Simulation summary

[PBEsol] AlSrGeH (#156), (0001) plane strained biaxially by +1%: elastic constant C13 = 21.04 GPa, elastic constant C33 = 57.15 GPa, elastic constant C44 = 42.39 GPa, energy relative to the unstrained cell = 1.867 meV/atom, mean in-plane stress, positive in tension = 1.586 GPa, Poisson's ratio (Hill average) = 0.170
[PET-OMat-S (machine-learned potential)] B32 AlLi, uniaxial strain ε = -1.5% along [111]: volume = 15.7 Å³ per atom
[SevenNet-l3i5 (machine-learned potential)] NiAs-type CuSn, at a pressure of 6 GPa: lowest optical phonon at the zone centre (negative if imaginary) = 109.3 cm⁻¹
[AM05] half-Heusler ZnLiP, ε = -1.5% along [001], all other strain components zero: theoretical band gap = 1.08 eV; vs experimental value: unstrained ZnLiP (half-Heusler, F-43m): band gap 2.04 eV
[PBEsol] MoWGe (#160): volume = 15.6 Å³ per atom
[PBEsol] NiAs-type NiSe: elastic Debye temperature = 272.8 K
[r2SCAN] WC-type MoP, at a pressure of 8 GPa: density of states within about 0.2 eV of the Fermi level = 0.347 states/eV per atom, mean Fermi velocity = 6.778 10⁵ m/s, Drude plasma energy (mean over directions) = 5.695 eV, Drude plasma energy (in the basal plane) = 5.366 eV, Drude plasma energy (along c) = 6.303 eV, resistivity times mean free path, ρλ (mean over directions) = 11.20 10⁻¹⁶ Ω m²
[PET-OMat-S+D3(BJ) (machine-learned potential)] GaYN2 (#115) (remark: without LO-TO splitting): highest zone-center phonon = 591 cm⁻¹